Simulation summary

BLYP run on cubic NbMn in No. 221 finished: computed bandgap = 0.0 eV
HSE06 hybrid DFT run on orthorhombic Sr₃InAlSi₂(010) slab in No. 44, 9.5 Å thick (remark: doubtful: it includes the strain energy of another functional's geometry) finished: surface energy σ = 0.8 J m⁻²